Rh3TlPbSe2(01-15) surface (R-3m, No. 166)
functional: r²SCAN+rVV10
E_vac − EF: 4.5 eV

Ga4GeC4(0001) surface (P63mc, No. 186), atoms: as cut
functional: r²SCAN+rVV10
ionisation potential from a semi-local functional: 3.02 eV
E_vac − E_CBM (semilocal DFT): 2.06 eV